Simulation summary

| formula | system | functional | remark | core-level Ga 2p binding-energy shift (relative to its element's mean in the defect-free film) [eV] |
|---|---|---|---|---|
| amorphous InGaZnO4 (cooled at 270 K/ps) | Ga atom (neighbours O at 1.77, 1.80, 1.87 and 1.88 Å; nearest metal In at 2.94 Å; 2.42 Å from the defect) at interstitial H (charge +1; as a hydroxyl; nearest metals Ga at 2.4 Å, Ga at 2.6 Å, In at 2.7 Å, In at 2.8 Å and Ga at 2.9 Å) | LAK ΔSCF on r2SCAN geometries | not checked against measurements; a learned potential made the glass; without the cell's charged background, about 0.2 eV higher per unit of positive charge | 0.37 |
| amorphous form of Ga₂O₃ | Ga atom (neighbours O at 1.89, 1.91, 2.03 and 2.06 Å; H at 1.52 Å; nearest metal Ga at 2.84 Å; 1.52 Å from the defect) at an O vacancy holding one H (charge -1; as H on metal; the missing O was bonded to 3 Ga; nearest metals Ga at 1.6 Å, Ga at 1.6 Å, Ga at 2.1 Å, Ga at 3.3 Å and Ga at 3.4 Å) | LAK ΔSCF on r2SCAN geometries | not checked against measurements; a learned potential made the glass; metals trap two of the electrons, and in HSE06 such forms are almost never as stable as charge +1; without the cell's charged background, about 0.2 eV higher per unit of positive charge | -0.32 |